Calculated properties

(110)-oriented In2GeSTe2 surface in I4mm, tetragonal, 11.8 Å film; LDA; theoretical VBM–CBM gap: 0.00 eV
Co5Ag3 in P1, triclinic, magnesium incorporated on the silver sublattice (next to 6 Ag and 6 Co), 1 in 12; HSE (remark: doubtful: the cells may be in different spin or electronic states, so their differences needn't come from the stated change); average DOS within approximately ±0.4 eV of the Fermi level: 0.242 states/eV per atom; spin polarization ratio near the Fermi energy: -12.22 %; total magnetic moment per cell: 41.11 μB; maximum atom-resolved spin moment: 2.249 μB
La3FeAl3Si2 in P-62m, hexagonal; PET-OMat-S (machine-learned potential); B0: 76 GPa
MoPd6Zn in P4/mmm, tetragonal, neutral molybdenum vacancy, 32-atom cell; WC; average DOS within approximately ±0.4 eV of the Fermi level: 0.794 states/eV per atom
WMoVSe6 in Cm, sheet, 2 layers; LDA (remark: doubtful); E_vac − EF: 5.68 eV
Cd2SPo in I-42d, tetragonal; r²SCAN; formation energy: -0.56 eV/atom
(110)-oriented ScHfIrPd surface in F-43m, cubic, 4.6 Å film; vdW-DF-C09; average DOS within approximately ±0.2 eV of the Fermi level: 0.729 states/eV per atom
NiAg2Cu5 in R3m, rhombohedral; N12 (remark: doubtful: it includes the strain energy of another functional's geometry); formation energy: 0.11 eV/atom
TiPtAg in P2/m, monoclinic; LDA; average DOS within approximately ±0.4 eV of the Fermi level: 1.159 states/eV per atom; spin polarization ratio near the Fermi energy: 8.00 %; maximum atom-resolved spin moment: 0.372 μB
NaCd4As3 in R-3m, (11-20) surface, 8.9 Å film; r²SCAN; avg. NN distance rNN: 2.694 Å; z_max − z_min of the slab's atomic positions: 7.361 Å; shortest interatomic contact: 2.575 Å
ScTi2Ir9 in P4/mmm, tetragonal, neutral iridium vacancy (site 1 of 4), 48-atom cell, from the pure elements; MACE-MPA-0 (machine-learned potential); E_f: 2.24 eV
Ta2WMoSe8 in P-6m2, hexagonal, chlorine incorporated on the selenium sublattice (site 2 of 4), 1 in 32; r2SCAN+D3(BJ); substitution energy: 0.48 eV